intermetallic Ta2Os3Ir3 [Cmmm]; DFT-PBE; density: 20.73 g/cm³; energy above competing phases: -12 meV/atom; cohesive energy: 8.36 eV/atom; states at Fermi level: 0.72 per eV per atom